First-principles data

compound  symmetry  method  volume per atom [Å³/atom]
Ca2Pd2Ga  C2/c  r2SCAN meta-GGA  21.3